Simulation summary

amorphous 29.9Ga2O3-49.4ZnO-20.8GeO2 (mol%) was studied in r²SCAN (remark: a learned potential made the glass), where its static relative permittivity εr equals 11.913.

Within r²SCAN+rVV10, a-Al0.73Hf0.27O1.251N0.256 (remark: a learned potential made the glass; this method failed its lab check; its conductivities tend to be low) is found to have a thermal conductivity (Allen-Feldman, 300 K) of 1.01 W m-1 K-1 and a thermal diffusivity coefficient at room temperature of 0.415 mm²/s.

Within r²SCAN+rVV10, a-Sb43S57 (remark: a learned potential made the glass) is found to have a high-frequency relative permittivity (ε∞) of 8.80 and a total static dielectric constant of 21.0.

amorphous Si95Ta5 oxynitride with 25% N was studied in r²SCAN (remark: a learned potential made the glass), where its per-atom formation energy equals -2.349 eV atom⁻¹.